Simulation summary

DFT (r2SCAN) run on Ge2 Hf1 Pt4 Sc1 (space group Amm2) finished: CIE L* = 76, CIE 1976 a* coordinate = -2, CIELAB yellow-blue coordinate b* = 0.00, C* = 2
DFT (r2SCAN) run on LaMgZn2 (space group Fm-3m) finished: CIE L* = 81, CIE 1976 a* coordinate = 8, CIELAB yellow-blue coordinate b* = 1, C* = 8